We ran HSE06 on the (100) surface of MnNi5 (space group Cmmm) (5.2 Å film) and found that its calculated band gap is 0.00 eV.
We ran r2SCAN on Fe5Sn (space group C2/m, #12) and found that its magnetic moment is 2.16 μB/atom.
We ran HSE06 on W substituting for Sc (next to 3 Si and 3 Te) in Sc8Si3Te4Se (space group R-3m) (1 in 16) and found that its density of states within about 0.4 eV of the Fermi level is 0.295 states/eV per atom.
When Co11Pd3 (space group P3m1, #156) is calculated with PBEsol, the density of states within about 0.4 eV of the Fermi level is 0.942 states/eV per atom, the spin polarisation near the Fermi level is -54.79 %, the shear modulus (Hill average) is 100.6 GPa, the Young's modulus (Hill average) is 263.1 GPa, the elastic constant C11 is 377.8 GPa and the elastic constant C12 is 177.3 GPa.
When the NbAu2Ag (110) surface (space group P4/mmm, #123) (4.1 Å thick film) is calculated with LDA, the density of states within about 0.2 eV of the Fermi level is 0.828 states/eV per atom.
When neutral Ti_Hf in HfWTi3C5 (space group R3m, #160) (supercell size: 40 atoms) is calculated with HSE06, the density of states within about 0.4 eV of the Fermi level is 0.177 states/eV per atom.
When neutral v_O (2-fold site) in K2MoO3S (space group C2/m, #12) (28-atom supercell, referenced to the pure elements) is calculated with HSE06, the formation energy is 4.58 eV.
When TaIr (space group Pmma, #51) is calculated with LDA, the density of states within about 0.4 eV of the Fermi level is 0.760 states/eV per atom.
We ran PET-OMat-S (machine-learned potential) on Hf4Ta4Ga3Si (space group P2) and found that its formation energy is -0.38 eV/atom.
We ran LDA on the (110) surface of anatase HfO2 (space group I41/amd) (8.4 Å film) and found that its electron affinity is 2.86 eV. When HfO2 (phase not stated) is measured, the electron affinity is 2.5 eV.
When O_C in MgScZr2C (space group P4/mmm, #123) (substituted fraction x = 1/6) is calculated with BEEF-vdW (remark: doubtful: it includes the strain energy of another functional's geometry), the substitution energy is -4.20 eV.
We ran r2SCAN on neutral v_Ga (site 3 of 5) in ordered Ga0.625Al0.375P0.625As0.375 (space group P1, #1) (supercell size: 32 atoms) and found that its mean outward shift of the defect site's first shell of neighbours is -0.006 Å and its largest shift of a host atom is 0.470 Å.
We ran PBEsol on Bi_Ge (site 2 of 8) in ordered Sn0.25Si0.25Ge0.5 (space group P3m1, #156) (substituted fraction x = 1/24) and found that its substitution energy is 1.09 eV.
We ran HSE06 on Fe4Co6NiPd5 (space group P-1, #2) and found that its magnetic moment is 1.70 μB/atom.
We ran r2SCAN+rVV10 on the CoRuP2 (001) surface (space group P21/m, #11) (5.8 Å thick film) (remark: doubtful) and found that its density of states within about 0.2 eV of the Fermi level is 0.723 states/eV per atom.
When Zr3US4Se4 (space group Pm, #6) is calculated with PBEsol, the mean distance from U to its 9 nearest neighbours is 2.857 Å and the mean distance from Zr to its 9 nearest neighbours is 2.793 Å.